DFT results

Dicarbonyl(cyclopentadienyl)cobalt adsorbed on a full inhibitor layer of acetic acid (bound by AcOH + OH* → C2H3O2* + H2O; 3.4 per nm²) on amorphous SiO2 with 4.1 OH per nm² (1.45 nm² cell) was studied in r²SCAN+rVV10 (remark: one patch of a glass that a learned potential made; the slab has a lower form), where its smallest separation between an O atom of the molecule and an C atom of an inhibitor equals 2.85 angstrom, its height of the precursor's Co relative to the undisturbed layer's topmost non-H atom equals -0.3 angstrom and its net Bader charge on the adsorbed molecule equals 0.01 e.
Within transition-state theory on rev-vdW-DF2//r²SCAN+rVV10, the reaction [C4H9O3P]H* + MoF6 → [C4H9O3P]MoF5* + HF at a full inhibitor layer of butylphosphonic acid (bound by BuPO3H2 → PC4H10O3* + ½ H2; 5.9 per nm²) on bare (110) face of molybdenum (1.54 nm² supercell, gas pressure 10 Pa) (remark: not checked against measurements; each molecule is taken to wait as the bound ion; from a constrained structure, not a true saddle; its electronic state is in doubt; the adsorbed precursor is ionized, so this holds only at about one per cell; with estimated vibrations) is found to have an Arrhenius activation energy referenced to the adsorbed state at 400 °C of 4.82 eV and a base-10 logarithm of the unimolecular rate constant from the adsorbed state in s⁻¹ at 400 °C of -23.8.
Within transition-state theory on rev-vdW-DF2//r²SCAN+rVV10, the reaction MoO2Br* + H2 → MoHO2* + HBr on amorphous WO3 with 4.1 OH/nm² (native-oxide model for W) after O-H* + MoO2Br2 → O-MoO2Br* + HBr (1.46 nm² supercell, gas pressure 10 Pa) (remark: not checked against measurements; one patch of a glass that a learned potential made) is found to have an Arrhenius activation energy referenced to the adsorbed state at 250 °C of 1.03 eV, a base-10 logarithm of the unimolecular rate constant from the adsorbed state in s⁻¹ at 250 °C of 0.1, a log10 of the rate constant of the reverse reaction in s⁻¹ at 250 °C of 11.3, an Ea,des of the gaseous product at 250 °C (Arrhenius) of 0.23 eV, a lg(k_des/s⁻¹) for gaseous product desorption, T = 250 °C of 11.9 and a log10 of the reactive uptake coefficient at 250 °C of -12.4.
Bis(cyclopentadienyl)dimethylhafnium adsorbed on a full inhibitor layer of aniline (bound by aniline → C6H6N* + ½ H2; 1.9 per nm²), less one molecule per cell, on bare (0001) face of ruthenium (cell footprint 1.57 nm²) was studied in transition-state theory on rev-vdW-DF2//r²SCAN+rVV10 (remark: not checked against measurements; with estimated vibrations), where its Arrhenius desorption activation energy of the intact molecule at 250 °C equals 1.51 eV, its base-10 logarithm of the rate constant for desorption of the intact molecule in s⁻¹ at 150 °C equals 2.3, its base-10 logarithm of the rate constant for desorption of the intact molecule in s⁻¹ at 250 °C equals 5.8 and its base-10 logarithm of the rate constant for desorption of the intact molecule in s⁻¹ at 350 °C equals 8.1.
The reaction O-H* + MoCp2H2 → O-MoH(C5H5)2* + H2 (MoCp2H2 = bis(cyclopentadienyl)dihydridomolybdenum) on a-HfO2 with a surface OH coverage of 6.7 per nm² (1.19 nm² supercell, gas pressure 10 Pa) was studied in transition-state theory on r²SCAN+rVV10 (remark: this method missed its lab check on sticking probabilities; one patch of a glass that a learned potential made; with estimated vibrations), where its Arrhenius activation energy referenced to the adsorbed state at 250 °C equals 2.16 eV, its log₁₀ of the Arrhenius prefactor for the surface reaction starting from the adsorbed state, in s⁻¹, at 250 °C equals 13.5, its base-10 logarithm of the unimolecular rate constant from the adsorbed state in s⁻¹ at 250 °C equals -7.3, its log10 of the rate constant of the reverse reaction in s⁻¹ at 250 °C equals 3.2 and its log10 of the reactive uptake coefficient at 250 °C equals -12.8.
MoCl5 adsorbed on a full inhibitor layer of 1,3-diisopropylimidazol-2-ylidene (bound by IiPr → C9H15N2* + ½ H2; 1.7 per nm²) on bare TiN(100) surface (1.78 nm² supercell, gas pressure 10 Pa) was studied in transition-state theory on optB88-vdW//r²SCAN+rVV10 (remark: not checked against measurements; its electronic state is in doubt; with estimated vibrations), where its log10 θeq of the intact molecule at 400 °C, neglecting reactions equals 0.0.
Within transition-state theory on optB88-vdW//r²SCAN+rVV10, the reaction [C6H6N]* + Ru(tmm)(CO)3 → [C6H6N]Ru(tmm)(CO)2* + CO (Ru(tmm)(CO)3 = tricarbonyl(trimethylenemethane)ruthenium) at a full inhibitor layer of aniline (bound by aniline → C6H6N* + ½ H2; 3.0 per nm²), less one molecule per cell, on bare (111) face of rhodium (0.99 nm² supercell, gas pressure 10 Pa) (remark: not checked against measurements; from a constrained structure, not a true saddle; its electronic state is in doubt; r2SCAN+rVV10's magnetism here may be an artefact; the product can fall back, so it assumes a further step that takes 1 s; with estimated vibrations) is found to have a log10 of net reaction events per site per second at 150 °C, disregarding competing reactions of 3.0, a log10 of net reaction events per site per second at 250 °C, disregarding competing reactions of 0.5 and a log10 of net reaction events per site per second at 350 °C, disregarding competing reactions of -0.5.
Within r²SCAN+rVV10, the reaction [C2H3O2]* + Ru(PhEt)(Et-chd) → [C2H3O2]Ru(PhEt)* + Et-chd (Ru(PhEt)(Et-chd) = (1-ethyl-1,4-cyclohexadiene)(ethylbenzene)ruthenium) at a full inhibitor layer of acetic acid (bound by AcOH → C2H3O2* + ½ H2; 6.7 per nm²) on bare Cu(111) (1.48 nm² cell) (remark: not checked against measurements) is found to have an overall energy change of reaction from isolated reactants to isolated products of 1.54 eV.